DFT results

| Formula | Space group | Theory | Result |
|---|---|---|---|
| orthorhombic Ni3 Pt1 Y4 | Pmm2 | r²SCAN | ρλ product along the least favorable axis 31.0 ×10⁻¹⁶ Ω m² |
| hexagonal Hg3 Li1 | P63/mmc | r²SCAN | C11 39.4 GPa; C12 27.2 GPa; C13 25.8 GPa; C33 44.6 GPa; C44 7.8 GPa |
| C17H18O2 | P21 | r2SCAN+rVV10 shifted to the HSE06 gap | index of refraction for b-polarized light (589 nm) 1.63; index of refraction at 589 nm along a principal axis tilted 29° from a 1.70; refractive index at 589 nm at 43° to the c axis 1.80 |
| orthorhombic Fe14 Ir1 V1 | Cmmm | r²SCAN | formation enthalpy -0.09 eV/atom |
| Li6Pt2O7 | P-1 | r²SCAN | me* 5.10 m_0 |
| cubic Ba2 Nb1 O6 Zn1 | Fm-3m | r²SCAN | imaginary part of the dielectric constant due to interband transitions at 0.5 eV 13; imaginary part of the dielectric constant due to interband transitions at 0.75 eV 5.8; imaginary part of the dielectric constant due to interband transitions at 1 eV 1.6; imaginary part of the dielectric constant due to interband transitions at 1.25 eV 2.6; imaginary part of the dielectric constant due to interband transitions at 1.5 eV 0.91; imaginary part of the dielectric constant due to interband transitions at 2 eV 0.15 |
| monoclinic Al1 Ni1 Y4 | P21/m | r²SCAN | CIE L* 77; a* (CIELAB colour) -1; b* coordinate in CIELAB colour space 3; chroma in the CIE L*a*b* colour space 3 |
| orthorhombic Mg2 Y1 Zn4 | Immm | r²SCAN | C44 40.4 GPa; C55 12.0 GPa; C66 33.4 GPa |
| cubic Ba2 Hf1 S6 Ti1 | Fm-3m | r²SCAN | computed min. direct gap (incl. SOC) 0.26 eV |
| orthorhombic Cl5 Pu1 Rb2 | Pnma | r2SCAN+rVV10 | absolute local spin moment on Pu including SOC 4.56 Bohr magnetons; net μ_spin (SOC) 4.86 μB per formula unit |
| triclinic Ag1 Te4 Ti2 | P-1 | r2SCAN+rVV10 | tellurium 5p occupation number per atom 4.5; DOS-weighted average of E − EF over occupied Te 5p states -3.02 eV |
| orthorhombic Hf3 Mo1 Zn2 | Cmmm | r²SCAN | mean Hf Bader volume 15.8 Å^3; mean Mo Bader volume 22.7 Å^3; mean Zn Bader volume 19.1 Å^3 |